Computed values

Calculations on Fe3Co2Ni7 (C2) (-2% biaxial strain in the (001) plane) with LDA yield a magnetic moment of 1.30 μB per atom.
With r²SCAN, we obtain for MnPt9Au2 (P4/mmm) a magnetic moment of 0.44 μB per atom.
Calculations on an ultrathin sheet of CrBiS4 with HSE06 yield a magnetic moment of 0.42 μB per atom.
Calculations on MgCu2ZnO4 (Pmm2) with HSE06 yield a magnetic moment of 0.25 μB per atom.
With LDA, we obtain for RhCo2Ni (Pmm2) a magnetic moment of 1.11 μB per atom.
Calculations on Mn2Co3Zn (P-3m1) with PBEsol+SOC yield a magnetic moment of 1.20 μB per atom.
With PBEsol, we obtain for CoV (Pm-3m) (+1% uniaxial strain along [110], other dimensions held) a magnetic moment of 0.92 μB per atom.
With HISS, we obtain for CsMnBr3 (P63/mmc) (-2% biaxial strain in the (0001) plane) (remark: not the ground state) a magnetic moment of 1.00 μB per atom.
Calculations on Mn2HgC (R-3m) (spins parallel) with PBEsol+SOC yield a magnetic moment of 1.06 μB per atom.
Calculations on Co6PdRu (Pmm2) with PBEsol yield a magnetic moment of 1.24 μB per atom.
Calculations on RuFe2AlC (P4/mmm) (spins 120° spiral) with LDA yield a magnetic moment of 0.00 μB per atom.
Calculations on TaMoCo3Cu (R3m) with r²SCAN+rVV10 yield a magnetic moment of 1.10 μB per atom.
Calculations on MnS6F2 (C2/m) (-1.2% biaxial strain in the (010) plane) with rev-vdW-DF2 yield a magnetic moment of 0.56 μB per atom.
Calculations on GdCo2Ge2 (I4/mmm) with HSE06 yield a magnetic moment of 0.00 μB per atom.
Calculations on titanium monophosphide (I41md) with PBEsol yield a magnetic moment of 0.16 μB per atom.
Calculations on L21 Cu2MnSn (spins up-up-down-down) with r²SCAN yield a magnetic moment of 0.00 μB per atom. In the lab, Cu2MnSn (Heusler, Fm-3m) shows a saturation moment per atom of 1.03 μB (0 K).
Calculations on Ni7Pd2 (P-31m) with PBEsol+SOC yield a magnetic moment of 0.57 μB per atom.
Calculations on copper(II) metavanadate (P-1) (-2.4% biaxial strain in the (001) plane) with HSE06 yield a magnetic moment of 0.11 μB per atom.
Calculations on IrNi3Cu4 (I4/mmm) (at 15 GPa) with PBEsol yield a magnetic moment of 0.17 μB per atom.
With HSE06, we obtain for Cr4InTe8 (F-43m) (spins parallel) a magnetic moment of 0.90 μB per atom.
With PBEsol, we obtain for Co5Zn3 (Cmmm) a magnetic moment of 0.83 μB per atom.
With PBEsol, we obtain for Nb4W2CoPt (R-3m) a magnetic moment of 0.13 μB per atom.
Calculations on La6GdSe8 (Fm-3m) with HSE06 yield a magnetic moment of 0.49 μB per atom.
With r²SCAN, we obtain for Ag3Co3Al (R3m) a magnetic moment of 0.70 μB per atom.